r²SCAN ΔSCF on r²SCAN+rVV10 geometries predicts that a Si atom (in Cl4Si2; bonded to Cl and Si, and to 2 O of the surface) of the adsorbed product of the step O-H* + O-Si(SiCl3)Cl2* → (O)2Si(SiCl3)Cl* + HCl (earlier: Si2Cl6 binds at O-H and loses Cl as HCl; SiCl3 = trichlorosilyl) on Si(100)-(2×1), with one OH and one H on each dimer, and every OH on the same side of the row (coverage 0.85 per nm²) (remark: its lab check passed, but had no case like this; the surface is metastable, as it has a lower form; the product may have lower forms) has a Si 2p3/2 BE (vs. E_vac of the adsorbate-free surface, one-point calibration to experiment) of 106.82 eV, a Si 2p3/2 chemical shift referenced to the substrate's own Si 2p3/2 line of 3.25 eV, an initial-state Si 2p3/2 chemical shift referenced to the substrate signal of 1.79 eV and a final-state contribution to the Si 2p3/2 core-level shift relative to the substrate peak of 1.46 eV.

r²SCAN gives a Zn atom (bonded to 4 O; to 5 O without the defect; 3.73 Å from the defect) at interstitial H (charge -1; as H on metal; nearest metals Zn at 1.6 Å, Zn at 1.6 Å, Ga at 3.0 Å, Zn at 3.5 Å and Zn at 3.6 Å) in non-crystalline Ga-Zn oxide of metal composition Ga:Zn = 1:2 (remark: not checked against measurements; a learned potential made the glass; usually not the lowest form at this charge; includes a lasting rearrangement of the glass; without the cell's charged background, about 0.2 eV higher per unit of positive charge; with the core hole its sign may differ) an initial-state contribution to the Zn 1s binding energy shift from the average over Zn atoms in the defect-free film of 0.21 eV and a Zn 1s binding energy shift in the initial-state approximation, relative to the same atom without the defect of 0.23 eV.

r²SCAN on HSE06 geometries predicts that C on O's site next to Ti on Ga's site in β-Ga2O3 [C2/m] (charge 0, spin 1/2, on the Ga site with 6 O at a mean 2.00 Å and the O site with 3 Ga at a mean 1.87 Å, about Cs symmetry, nucleus: O with 3 Ga at 1.87 to 2.08 Å and 1 Ti at 2.14 Å, 2.86 Å from the atom with the most spin, mean of 2 alike) (remark: this charge is never the stable one; in a test radical the isotropic part was over 25% off the all-electron value) has a ¹⁷O A_iso of -4.28 MHz and an electron–nuclear dipolar coupling constant T for ¹⁷O (A∥ = A_iso + 2T) of -1.94 MHz.

r²SCAN+rVV10//rev-vdW-DF2 gives CH3OH adsorbed on Ru(0001) already carrying 5.9 C2H5 adsorbates per square nanometre (surface cell area 1.02 nm²) (remark: the same calculation in rev-vdW-DF2 missed its lab check on clean surfaces) a chemisorption or physisorption energy (negative if bound) of -0.39 eV.

RPBE on r²SCAN geometries predicts that the Cr_Al defect in ScAl [Pm-3m, cubic] (remark: not checked against measurements) has a defect formation energy of dissolved Cr, chemical potentials fixed by bulk Cr and bulk Al of 1.00 eV.

r²SCAN ΔSCF on r²SCAN+rVV10 geometries gives a C atom (bonded to 3 H and C; C-C 1.57 Å) of intact adsorbed ZnEt2 on AlN(0001) with 3/4 ML of F (1 ML = one per top-layer Al atom) (areal coverage of 1.00 per square nanometer) (remark: not checked against measurements; the slab has an unscreened polarization field; at best metastable, as a reacted form is lower; a bond of the surface opens) a shift in C 1s core-electron binding energy from that of C bonded to 3 H and C in gas-phase ZnEt2 of 0.73 eV, an initial-state part of the C 1s shift (relative to C bonded to 3 H and C in gaseous ZnEt2) of 2.01 eV and a ΔEFS(C 1s) relative to C bonded to 3 H and C in gaseous ZnEt2 of -1.28 eV.

HSE06 predicts that N_O–N_O in m-hafnia (charge-state-specific ground-state geometry) (remark: the supercell may bias an open shell's anisotropy; not checked against measurements) has a formation enthalpy change ΔHf of the defect (q = +3, EF = E_VBM) at -1.5% hydrostatic volumetric strain of 72 meV, a formation enthalpy change ΔHf of the defect (q = +3, EF = E_VBM) at +1.5% hydrostatic volumetric strain of -126 meV, a strain-induced shift in formation energy under -2% in-plane biaxial strain on (001), q = +3, EF = E_VBM of -89 meV, a strain-induced shift in formation energy under +2% in-plane biaxial strain on (001), q = +3, EF = E_VBM of -120 meV, a ΔEf (q = +3, EF = E_VBM) at -1% strain under uniaxial stress along [100] of -35 meV and a ΔEf (q = +3, EF = E_VBM) at +1% strain under uniaxial stress along [100] of 19 meV.

r²SCAN+rVV10 on r²SCAN geometries predicts that one impact of a neutral 25 eV Xe atom on uncovered Cu(111) substrate (normal incidence, impact parameters 0.71 Å and 1.90 Å to two topmost Cu atoms, T = 0 K, at maximum force on the projectile) (remark: not checked against measurements; one trajectory, not a mean) has a potential energy with respect to the substrate at rest and the projectile at infinite separation of 8.80 eV.

CCSD(T)//ωB97X-D3(BJ) predicts that gas-phase abstraction from Pt(CH3)2(CO)2 by OH to form Pt(CH2)(CH3)(CO)2 and H2O (remark: the same calculation in ωB97M-V missed its lab check on transition metals' reaction enthalpies) has a ΔrH(298 K) of -87.8 kJ mol⁻¹.

r²SCAN on HSE06 geometries gives the Hf_C defect in cubic diamond (carbon) (charge +1, spin 1/2, about Cs symmetry, nucleus: C with 4 C at 1.51 to 1.60 Å and 1 Hf at 2.27 Å, 1.53 Å from the atom with the most spin, mean of 2 alike) a net spin within the atom's Voronoi cell of 0.003 electrons.

B2GP-PLYP-D3(BJ)//ωB97X-D3(BJ) predicts that gaseous MoCp(CO)3 (name: tricarbonyl(cyclopentadienyl)molybdenum) (remark: this method's mean absolute error is over its lab check's limit) has an adiabatic electron affinity EA_ad of 2.71 eV.

r²SCAN gives Sc on Si's site at the C core of the Frank partial of vacancy type in SiC [P63mc] (4H polytype, Burgers vector 1/4[0001], line along ⟨11-20⟩, fault plane (0001), lowest core structure found, one defect per 12.3 Å of line) a Sc nearest-neighbour distance at the dislocation core (q = -1) of 2.10 angstrom, a net atomic charge of Sc at the dislocation core from Löwdin population analysis, charge state -1 of 1.04 e, a distance of the lowest-energy site from the dislocation core centre, charge state -1 of 2.5 angstrom and an excess Voronoi volume, in the undecorated dislocation core, of the lowest-energy site for defect charge -1 of 10.4 %.

PBEsol ΔSCF on r²SCAN+rVV10 geometries gives an F atom (bonded to B, and to Zr of the surface; accepting an H bond from O; one of 2 alike) of intact adsorbed BF3 on hydroxylated monoclinic ZrO2(-111) surface (4.5 bridging OH/nm²) (areal coverage of 0.75 per square nanometer) (remark: its lab check passed, but had no case like this; a bond of the surface opens) a F 1s BE (vs. E_vac of the adsorbate-free surface, one-point calibration to experiment) of 691.07 eV.

rev-vdW-DF2 predicts that the band of the antisymmetric C-H stretch of CH3 bonded to C (2 modes per cell) at the reacting site after the step O-H* + SiMe3(OEt) → O-SiMe2(OEt)* + CH4 on amorphous SiO2 with 4.1 OH per nm² (1.5 nm² cell) (remark: such values missed their lab check in r2SCAN+rVV10; one small patch, and a learned potential made the glass; the product may have lower forms) has an intensity-weighted band centre (harmonic) of 3018 cm-1.

binary-encounter-Bethe (BEB) theory on G0W0 levels//ωB97X-D3(BJ) gives gaseous InCpMe (name: (cyclopentadienyl)(methyl)indium) (remark: not checked against measurements) an E(σ_max) for electron-impact ionization of 70 eV.

G0W0@ωB97X-D3(BJ)//ωB97X-D3(BJ) gives gaseous Y(EtCp)3 (name: tris(ethylcyclopentadienyl)yttrium) (remark: not checked against measurements) an electron binding energy of occupied level 7, numbered downward from the highest with degenerate levels taken together of 13.0 eV, an electron binding energy of occupied level 8, numbered downward from the highest with degenerate levels taken together of 13.3 eV, an electron binding energy of occupied level 9, numbered downward from the highest with degenerate levels taken together of 13.4 eV, an electron binding energy of occupied level 10, numbered downward from the highest with degenerate levels taken together of 13.6 eV, an electron binding energy of occupied level 11, numbered downward from the highest with degenerate levels taken together of 14.4 eV and an electron binding energy of occupied level 12, numbered downward from the highest with degenerate levels taken together of 15.3 eV.

harmonic transition-state theory on rev-vdW-DF2 predicts that H scission step BH2OC(CH3)(CHC(CH3)(O))* → BHOC(CH3)(CHC(CH3)(O))* + H* on the (100) facet of Rh (remark: this method missed its lab check on barriers; a lower, chelated state may have been missed) has a log10 of the rate constant of the forward reaction in s⁻¹ at 200 °C of 11.2, a log10 of the rate constant of the forward reaction in s⁻¹ at 300 °C of 11.5 and a log10 of the rate constant of the forward reaction in s⁻¹ at 400 °C of 11.7.

r²SCAN+rVV10 on rescaled r²SCAN geometries gives B_i migration in dinickel silicide (Ni2Si) [Pnma, orthorhombic] (remark: not checked against measurements; reaching this path from the most stable site may cost more) a migration energy Em along [010] excluding zero-point energy of 0.54 eV and an Em along [010] (incl. r2SCAN ZPE) of 0.51 eV.

r²SCAN gives InGaZnO4 in the R3m structure with 11.1% Ce occupancy of the In positions (dopant density 1.4×10²¹ cm⁻³) (gallium and zinc occupying different crystal layers, neutral dopant superlattice, r2SCAN cell parameters of the undoped host, SOC excluded) (remark: the same calculation in HSE06 missed its lab check; dopant states pin the Fermi level, so the carrier count is an estimate) a Fermi energy measured from the top of the valence band of 2.623 eV, an increase in the optical absorption threshold energy of 0.881 eV, an optical (conductivity) effective mass of electrons of 0.362 m0 and an unscreened plasma energy ħω_p of 1.33 eV.

r²SCAN+rVV10 gives a surface O atom (bonded to 2 Al, and to In of the adsorbate; 0.5 Å below the adsorbate-free surface's top heavy atom) beside intact adsorbed InMe3 on bare, unpassivated amorphous Al2O3 (areal coverage of 0.90 per square nanometer) (remark: one small patch, and a learned potential made the glass; partly dissociated, with a bond stretched by over 18%; at best metastable, as a reacted form is lower) an O-Al bond length (min) of 1.75 angstrom, a length of the longest oxygen–aluminum bond of 1.81 angstrom and an O–In bond length to the adsorbate of 2.19 angstrom.

PBE0-D3(BJ)/SMD//B3LYP-D4 predicts that OH⁻-mediated Ge–Si bond scission in the SiGe model cluster GeH(SiH3)F-SiH3 in water (microsolvated by 3 extra waters, 1 mol/L etchant, associative route) (remark: this method missed its lab check; ωB97M-V's barriers for Ge and SiGe are far above those from measured etch rates) has a ΔG‡ at 25 °C (maximum rise in G from the reactants or any prior minimum) of 104.6 kJ mol⁻¹ and a log10 of the Eyring rate constant per bond (s⁻¹) at 25 °C and 1 M etchant of -5.5.

DD-RSH-CAM predicts that the Se_O defect in rhombohedral yttrium oxyfluoride [R-3m, rhombohedral] (remark: a further charge may be stable) has a highest stable charge state of 6 e.

PBEsol ΔSCF on r²SCAN+rVV10 geometries gives a Si atom (bonded to 2 H and 2 Cl, and to N of the surface) of intact adsorbed SiH2Cl2 on clean c-TaN(100) with a distorted structure (areal coverage of 0.65 per square nanometer) (remark: not checked against measurements; the thin slab distorts; the surface is metastable, as it has a lower form; the slab is probably too thin, so it may be 0.4 eV off; at best metastable, as a reacted form is lower) a Si 2p3/2 CLS (reference: Si bonded to 2 H and 2 Cl in SiH2Cl2 gas, adsorbate-free surface WF added) of -3.29 eV.

HSE06 ΔSCF on r²SCAN+rVV10 geometries predicts that an N atom (bonded to 2 C and Ti, and to Ga of the surface; one of 2 alike) of intact adsorbed Ti(NMe2)4 on clean GaAs(110) surface (areal coverage of 0.74 per square nanometer) (remark: not checked against measurements) has a N 1s binding energy minus that of N bonded to 2 C and Ti in gas-phase Ti(NMe2)4 of 0.78 eV.